DFT results

Calculations on Zr$_{2}$Ti$_{2}$Co in No. 12 with r2SCAN yield a cell volume per atom of 18.3 Å^3/atom.
Calculations on CeRePO in No. 129 with r2SCAN yield a J$_{s}$ of 0.11 T and a spin polarisation P(E$_{F}$) of 65 %.